Calculated properties

[r²SCAN+rVV10] SiO2(101) (α-cristobalite, 4.9 single silanols/nm²), reaction Ta-O-H* + LaCp3 → Ta-O-La(C5H5)2* + CpH (next cycle's ligand exchange; following O-H* + TaCl5 → O-TaCl4* + HCl and then O-TaCl4* + H2O → O-TaCl3(OH)* + HCl and then O-TaCl3(OH)* + H2O → O-TaCl2(OH)2* + HCl and then O-TaCl2(OH)2* + H2O → O-TaCl(OH)3* + HCl and then O-TaCl(OH)3* + H2O → O-Ta(OH)4* + HCl; the grafted Ta is bonded to one O and one OH of the surface), 1.63 nm² supercell (remark: not checked against measurements): pre-reaction adsorption energy (negative = energetically favorable) = -1.63 eV, overall reaction energy ΔE (isolated reactants → isolated products) = -0.87 eV, ΔE from infinitely separated reactants to infinitely separated products for the best of the sites tested = -1.25 eV, reaction energy ΔE from non-interacting reactants to adsorbed products, desorption not included = -1.66 eV, desorption energy of the gaseous byproduct = 0.79 eV
[HSE06 on r²SCAN geometries] ordered In0.5Ga0.5As, recoiling As atom, CuAu-ordered zinc blende lattice, site with 2 Ga and 2 In neighbours, 144-atom simulation cell at 0 K, 11.9 eV recoil launched along [1 -0.03 0.14], 47° from the nearest bond direction, its line passing 1.8 Å from the Ga atom 4.5 Å in front, single trajectory (remark: not checked against measurements): trajectory's peak potential energy above that of the defect-free crystal = 9.74 eV
[RPBE//rev-vdW-DF2] reaction Hf(CH3O)(MeCp)2(CH3)* → Hf(CH3O)(MeCp)2(CH2)* + H* on Hf/N-terminated HfN(100): TS energy vs. gas-phase reactant = 1.45 eV
[HSE06] HfSiO4 in I41/amd, Ti–vacancy complex (Ti_{Hf}–V_{Si}), charge -3, spin 1/2, about Cs symmetry, nucleus: Hf with 8 O at 1.97 to 2.40 Å, 2.12 Å from the atom with the most spin: ∫(ρ↑ − ρ↓) dV over the atom's Voronoi cell = -0.006 electrons, integrated d spin density inside the atomic PAW sphere = -0.007 electrons
[r²SCAN] amorphous gallium-zinc oxide (1:5 Ga:Zn), Zn atom (bonded to 4 O; 3.30 Å from the defect) at an O vacancy with one H 2.6 Å away (charge -1; as H on metal; the missing O was bonded to 1 Ga and 2 Zn; the metals nearest to the vacant site are Zn at 1.4 Å, Zn at 1.5 Å, Zn at 1.8 Å, Ga at 2.5 Å and Zn at 2.9 Å) (remark: such values missed their lab check; a learned potential made the glass; it may ionize in a larger cell; metals trap two of the electrons, and in HSE06 such forms are almost never as stable as charge +1): electric quadrupole interaction constant C_Q(⁶⁷Zn) = -24.1 MHz, ηQ = 0.56
[PBEsol] NiSi2, open step along [11-2] on the (111) surface, fluorite type, unreconstructed, terraces terminated by a complete Si-Ni-Si triple layer, single-layer step, from the vicinal (597) surface with 13.3 Å terraces, lowest-energy edge termination in PBEsol at mid-range chemical potentials, least-coordinated atom Si with 5 neighbours, stoichiometric, averaged over Si atoms with 6 neighbours within 2.80 Å: outward displacement from the bulk position normal to the vicinal surface = -0.12 Å, average relative bond-length change Δd/d_bulk = -2.0 %
[PBE0-D3(BJ)/SMD//B3LYP-D4] Si–Ge bond oxidation in SiH2(GeH3)-GeH3 (SiGe model cluster) by aqueous HO2⁻, 1 further explicit water, etchant at 1 mol/L, multistep oxidation (remark: this method missed its lab check; with so few waters the separated reactants lie too high, so the etchant seems too reactive): ΔG of the reactant complex vs. separated reactants (25 °C) = 29.5 kJ/mol, Gibbs free energy change at 25 °C from the separated reactants to transition state 1 (Si-O bond-forming step) = 36.0 kJ/mol, Gibbs energy of the addition intermediate at 25 °C measured from the isolated reactants = 4.8 kJ/mol, G_rel of TS2 (Ge–O formation, Si–Ge and O–O scission, 25 °C, zero at isolated reactants) = 28.8 kJ/mol, product-complex free energy at 25 °C, referenced to the free reactants = -401.4 kJ/mol
[HISS] interstitial O in amorphous In-Ga-Zn oxide (In:Ga:Zn = 5:1:3) (remark: a learned potential made the glass; not checked against measurements; it may sooner change its charge at most sites; a lower hop is often missed): standard deviation over sites of the lowest single-hop barrier (charge -2, the spare oxide ion moves on) = 0.21 eV, standard deviation over sites of the lowest single-hop barrier (charge 0, the O-O bond passes to another pair of O) = 0.28 eV
[r²SCAN] amorphous InGaZnO_x (In/Ga/Zn molar ratio 2/1/2), Zn atom (bonded to 5 O; 3.43 Å from the defect) at an O vacancy holding one H (charge -1; as H on metal; the missing O was bonded to 1 Ga and 3 Zn; nearest metals Zn at 1.7 Å, Ga at 2.1 Å, Zn at 2.5 Å, Zn at 2.8 Å and In at 2.8 Å) (remark: not checked against measurements; a learned potential made the glass; it may ionize in a larger cell; metals trap two of the electrons, and in HSE06 such forms are almost never as stable as charge +1; without the cell's charged background, about 0.2 eV higher per unit of positive charge; with the core hole its sign may differ): initial-state contribution to the Zn 1s binding energy shift from the average over Zn atoms in the defect-free film = -0.37 eV, initial-state Zn 1s core-level binding energy shift relative to the same atom in the defect-free structure = 0.12 eV
[HSE06-D3(BJ)//r²SCAN+rVV10] otherwise H-covered AlN(0001), reaction GaCl3(g) + NH2* → NH(GaCl2)* + HCl(g) (exchange with a surface group; the two bonds swap partners) at a surface Al atom, H on three top atoms in four, a neighbouring Al bears H, 1.00 nm² cell (remark: not checked against measurements; the surface rearranged as it relaxed): reaction energy ΔE, separated reactants → separated products = -0.79 eV
[PBEsol on HSE06 geometries] wurtzite ZnO, Ag–Li complex (Ag_{Zn}–Li_{Zn}), q = 0, S = 1, approx. Cs point group: sum of Ag atomic spin populations = 0.50 electrons, sum of Li atomic spin populations = 0.00 electrons, sum of O atomic spin populations = 1.32 electrons, sum of Zn atomic spin populations = 0.18 electrons
[HSE06] m-ZrO2, C–Si complex (C_{O}–Si_{Zr}), charge +1, spin 1/2, on the O site with 4 Zr at a mean 2.21 Å, about C1 symmetry, nucleus: Zr with 7 O at 2.02 to 2.31 Å, 3.21 Å from the atom with the most spin (remark: this charge is never the stable one): ⁹¹Zr quadrupole coupling constant CQ = -37.6 MHz, quadrupolar asymmetry parameter ηQ = 0.43, ∫(ρ↑ − ρ↓) dV over the atom's Voronoi cell = 0.008 electrons, s contribution to the site's PAW-sphere spin magnetisation = 0.002 electrons, p-orbital spin population in the atom's PAW sphere = 0.001 electrons, integrated d spin density inside the atomic PAW sphere = 0.005 electrons
[r²SCAN] Ru(0001)/Ti(0001) coincidence interface with a solute Cl atom, interfacial solute density of one atom per 1.01 nm², 16:13 surface cells in coincidence at 13.9°, titanium layer strained by 2.2% and 2.2% (remark: not checked against measurements; an idealized interface, with no sites tried inside the Ti; a lower structure may exist; a lower, rearranged form isn't counted): lowest segregation energy, referenced to a substitutional site in bulk Ru (negative values favour segregation) = -1.86 eV
[ωB97M-V//ωB97X-D3(BJ)] the gas-phase dissociative ionization e⁻ + Zn(dmp)2 → Zn(dmp)⁺ + dmp + 2 e⁻, dmp: 3-dimethylaminopropyl (remark: not checked against measurements): thermochemical threshold at 0 K = 9.02 eV
[r²SCAN on HSE06 geometries] 4H-SiC, Cl–F complex (Cl_{C}–F_{i}), 4H polytype, charge +1, spin 1/2, on the hexagonal site of C, about C1 symmetry, nucleus: Si with 4 C at 1.88 to 1.90 Å and 1 Si at 2.63 Å, 2.63 Å from the atom with the most spin (remark: rough, as it's sensitive to the k-mesh; the isotropic part lacks core polarization): ²⁹Si Fermi contact term = -31.5 MHz, anisotropic part b of the silicon-29 hyperfine interaction (where A∥ = a + 2b) = -1.24 MHz
[HSE06-D3(BJ)//r²SCAN+rVV10 with a ωB97M-V cluster correction] Br-terminated Ge(100)-(2×1) (one Br per dimer atom), etch step (*Ge)2(*GeBr)GeBr + H2O(g) → (*Ge)2(*GeBr)Ge(OH) + HBr(g) (H2O replacing Br), 1.28 nm² surface cell (remark: not checked against measurements): energy of adsorption before reaction (negative = favourable) = -0.46 eV, overall reaction energy (isolated reactants to isolated products) = 0.78 eV, adsorbed product complex energy with respect to the isolated reactants = 0.50 eV, desorption energy E_des of the volatile product = 0.27 eV
[rev-vdW-DF2] cyclo[CCCHCHCHCH] adsorbed on Si/Ti-terminated C54-TiSi2(131) (axes a < b < c): shortest C–Si bond length between adsorbate and surface = 1.89 Å, shortest C–Ti bond length between adsorbate and surface = 2.22 Å, max. C-C bond length (adsorbate) = 1.44 Å
[transition-state theory with Eckart tunneling on CCSD(T)//ωB97X-D3(BJ)] the gas-phase ligand exchange RhCl3 + SiH(CH3)3 → RhHCl2 + SiCl(CH3)3 (remark: not checked against measurements; in ωB97M-V at 300 °C it's limited by collisions, so only an upper bound; a ground state's spin is unsure; needs a change of spin, so may be far slower; overstated, as the saddle lies below the reactants; its basis overbinds saddles with such heavy atoms, so the barrier is probably too low): base-10 logarithm of the bimolecular rate constant in cm³ molecule⁻¹ s⁻¹ for the singlet path at 100 °C in the high-pressure limit = -9.5, base-10 logarithm of the bimolecular rate constant in cm³ molecule⁻¹ s⁻¹ for the singlet path at 200 °C in the high-pressure limit = -9.5, base-10 logarithm of the bimolecular rate constant in cm³ molecule⁻¹ s⁻¹ for the singlet path at 300 °C in the high-pressure limit = -9.4, base-10 logarithm of the bimolecular rate constant in cm³ molecule⁻¹ s⁻¹ for the singlet path at 400 °C in the high-pressure limit = -9.4
[TASK] tungsten on the indium site near the interface of a-HfO2 on a-In3GaZn2O8, 6-coordinated site (all O) in amorphous In3GaZn2O8, 0.7 Å away from interface 2 (remark: one site in one model; one charge is only metastable; the glass itself may hold the carrier; includes a wider rearrangement of the stack; not converged with the cell's size): thermodynamic charge-state transition energy (+3/+1) measured from the valence band top of amorphous In3GaZn2O8 = 2.52 eV
[optB88-vdW//rev-vdW-DF2] bond scission in SiHBr* yielding SiH* + Br* on Si-terminated HfSi(210) (axes chosen so that b < c < a) (remark: not checked against measurements): reaction energy relative to isolated adsorbed species, without coadsorbate interactions = -0.19 eV
[r²SCAN-D4//ωB97X-D3(BJ)] gas-phase formation of RuOClF3 and BCl2F from RuOF4 and BCl3 via ligand exchange (remark: not checked against measurements): 298 K reaction enthalpy = -95.7 kJ/mol
[PBEsol on r²SCAN geometries] AlTa2C in P63/mmc, vacancy-mediated K diffusion, on the Al sublattice, in a pair with one Al vacancy (remark: not checked against measurements; activation energies built on it missed their lab check): Em in the (001) plane = 1.02 eV, highest transition-state energy among the impurity hops, referenced to the ground-state impurity–vacancy complex = 1.02 eV
[HSE06-D3(BJ)//r²SCAN+rVV10] LaF3(0001), reaction La* + 3 F* + CF3COOH(g) → La vacancy + LaF2(CF3COO)(g) + HF(g) at a top La atom (originally bonded to 9 F), 1.33 nm² surface cell (remark: r2SCAN+rVV10 missed its lab check on which materials etch): overall energy of reaction per atom etched = 5.58 eV
[binary-encounter-Bethe (BEB) theory on G0W0 levels//ωB97X-D3(BJ)] gaseous InMe2Cl, name: chlorodimethylindium (remark: this method missed its lab check): peak value of the total electron ionisation cross-section Q_ion = 14.5 Å²